LAK on r2SCAN geometries gives a Ga atom (bonded to 6 O; to 5 O without the defect; 2.26 Å from the defect) at interstitial H (charge -1; as a hydroxyl; nearest metals Ga at 2.2 Å, Ga at 2.3 Å, Ga at 2.3 Å, Ga at 2.6 Å and Ga at 2.7 Å) in a-In-Ga-O (cation ratio In:Ga = 1:5) (remark: such values missed their lab check; a learned potential made the glass; metals trap two of the electrons, and in HSE06 such forms are almost never as stable as charge +1; includes a lasting rearrangement of the glass) a C_Q(⁷¹Ga) of 17.9 MHz.
DFT-r2SCAN predicts that a Ga atom (with a share of the trapped electrons; neighbours O at 1.90, 1.90 and 1.95 Å; nearest metal Ga at 2.56 Å; 1.46 Å from the defect) at an O vacancy with one H 2.9 Å away (charge -1; as H on metal; the missing O was bonded to 3 Ga; the metals nearest to the vacant site are Ga at 1.5 Å, Ga at 1.6 Å, Ga at 2.1 Å, Ga at 3.1 Å and Ga at 3.5 Å) in a-Ga-Zn-O (cation ratio Ga:Zn = 5:1) (remark: such values missed their lab check; a learned potential made the glass; metals trap two of the electrons) has a C_Q(⁷¹Ga) of -14.5 MHz and a quadrupolar asymmetry of 0.75.